First-principles data

Within BEEF-vdW, Cu3Rh2CoZr3Si6 (space group F222, no. 22) (remark: doubtful: it includes the strain energy of another functional's geometry) is found to have an energy of mixing from ZrRhCuSi2 and ZrCoCuSi2 in the I-4m2 structure of 2.687 meV/atom.